Simulation summary

At the HSE06 ΔSCF on r²SCAN+rVV10 geometries level, a surface Hf atom (bonded to 6 O, and to Cl of the adsorbate; 0.6 Å below the adsorbate-free surface's top heavy atom) beside intact adsorbed MoO2Cl2 on bare monoclinic HfO2(001) (coverage 0.95 per nm²) (remark: its lab check passed, but had no case like this; the surface is metastable, as it has a lower form; partly dissociated, with a bond stretched by over 18%; its calibration, in a metal, may not carry over; at best metastable, as a reacted form is lower; a bond of the surface opens; less sure for a transition metal in a compound) shows a core-level Hf 4f7/2 binding energy (from the vacuum level of the adsorbate-free surface, calibrated to one measured line) of 22.19 eV. According to PBEsol ΔSCF on r²SCAN+rVV10 geometries, a Hf atom (in HfI2; bonded to 2 I, and to 2 O of the surface) of the adsorbed product of the step O-H* + O-HfI3* → (O)2HfI2* + HI (earlier: HfI4 binds at O-H and loses I as HI) on a-SiO2 (4.1 OH/nm²) (surface concentration Γ = 0.69 nm⁻²) (remark: its lab check passed, but had no case like this; one small patch, and a learned potential made the glass; the surface is metastable, as it has a lower form; its calibration, in a metal, may not carry over; the product may have lower forms; less sure for a transition metal in a compound) has a core-level Hf 4f7/2 binding energy (from the vacuum level of the adsorbate-free surface, calibrated to one measured line) of 22.53 eV.